First-principles data

Crystal; Space group; System; Functional; Remark; Result
Rb₂NaIrBr₆; #164; (10-10) face, 12.7 Å film; HSE06 hybrid DFT; -; electron affinity 2.52 eV
CsRbH2Br2Cl2; C2; -; PET-OMat-S (machine-learned potential); -; "shear modulus (Hill average) 4.46 GPa; Young's modulus (Hill average) 11.54 GPa; highest zone-centre vibration of the computed cell 1315 cm⁻¹; energy of mixing from CsRbH2Cl4 and CsRbH2Br4 in the I422 structure -5.243 meV/atom; Poisson's ratio (Hill average) 0.293; longitudinal speed of sound in a polycrystal 2.311 km/s"
ScAuZnAl; -; thin (110)-oriented layer, about 9 Å thick; HISS+SOC; -; work function 4.22 eV
NiTeO₄; #14; F replacing O (next to 2 Ni and 1 Te), 1 in 24; PBE0-1/3; doubtful: the cell isn't fully relaxed; "calculated widest gap near the Fermi level 2.204 eV; calculated gap between filled and empty levels 2.204 eV; net spin moment of the cell 1 μB; largest spin moment on one atom 1.794 μB"